With transition-state theory on rev-vdW-DF2//r2SCAN+rVV10, we obtain for tricarbonyl(trimethylenemethane)ruthenium adsorbed on a full inhibitor layer of pentanenitrile (bound by BuCN → C5H8N* + ½ H2; 2.8 per nm²) on TiN(100) (clean surface) (1.78 nm² cell) (remark: not checked against measurements; its electronic state is in doubt; with estimated vibrations) a kB T² d ln k_des/dT for molecular desorption at 250 °C of 0.69 eV, a log10 of the molecular desorption rate constant in s⁻¹ at 150 °C of 11.1 and a log10 of the molecular desorption rate constant in s⁻¹ at 250 °C of 12.7. Calculations on HfCl4 adsorbed on a full inhibitor layer of (dimethylamino)dimethyl(octyl)silane (bound by SiMe2(nOct)(NMe2) + H* → SiC10H23* + C2H7N; 2.8 per nm²), less one molecule per cell, on a-SiO2 with a surface OH coverage of 4.1 per nm² (1.45 nm² cell) with transition-state theory on optB88-vdW//r2SCAN+rVV10 (remark: not checked against measurements; one patch of a glass that a learned potential made; the reference layer relaxed to a lower form; the slab has a lower form; with estimated vibrations) yield a kB T² d ln k_des/dT for molecular desorption at 250 °C of 0.95 eV, a log10 of the molecular desorption rate constant in s⁻¹ at 150 °C of 6.2, a log10 of the molecular desorption rate constant in s⁻¹ at 250 °C of 8.4 and a log10 of the molecular desorption rate constant in s⁻¹ at 350 °C of 9.8.